DFT results

RPBE//r2SCAN+rVV10 predicts that a neutral Bi atom on Si's site in H-passivated Si(001)-(2×1) with −1.5% biaxial in-plane strain (2.29 nm² cell) (remark: r2SCAN+rVV10 missed its lab check) has a segregation energy from layer 9 to layer 2, negative if favorable of -0.22 eV, a segregation energy from layer 9 to layer 3 (between dimer rows), negative if favorable of -0.14 eV, an E_seg(9→3), site below a dimer row, negative = favourable of 0.08 eV, a segregation energy from the ninth to the fourth atomic layer (between the dimer rows), negative if favourable of -0.15 eV, a segregation energy from layer 9 to layer 4 (beneath a dimer row), negative if favorable of 0.18 eV and a segregation energy to the 6th atomic layer from the 9th (negative = energetically favored) of 0.00 eV.

r2SCAN+rVV10 predicts that a neutral Pb atom on Si's site in clean Si(001)-2×1, with its top layer of Ge (2.36 nm² cell) (remark: this method missed its lab check) has a segregation energy from layer 9 to layer 2, negative if favorable of -0.62 eV, a segregation energy from layer 9 to layer 3 (between dimer rows), negative if favorable of -0.34 eV, an E_seg(9→3), site below a dimer row, negative = favourable of -0.29 eV, a segregation energy from the ninth to the fourth atomic layer (between the dimer rows), negative if favourable of -0.27 eV, a segregation energy from layer 9 to layer 4 (beneath a dimer row), negative if favorable of -0.01 eV and a segregation energy to the 6th atomic layer from the 9th (negative = energetically favored) of -0.03 eV.

r2SCAN+rVV10 predicts that a neutral S atom on Ge's site in hydrogen-terminated Ge(001)-2×1 surface (1.28 nm² cell) (remark: this method missed its lab check) has a segregation energy from layer 9 to layer 2, negative if favorable of -0.45 eV, a segregation energy from the ninth to the fourth atomic layer (between the dimer rows), negative if favourable of -0.12 eV, a segregation energy from layer 9 to layer 4 (beneath a dimer row), negative if favorable of 0.04 eV, a segregation energy to the 6th atomic layer from the 9th (negative = energetically favored) of 0.01 eV and a segregation energy from the ninth atomic layer to the top atomic layer, with that site's H released to the gas as ½ H2, negative if favourable of -1.31 eV.